{"compound": "BaCaGa3", "space_group": "Cmcm, no. 63", "method": "r2SCAN meta-GGA", "maximum ρλ over the transport axes [×10⁻¹⁶ Ω m²]": 45.6}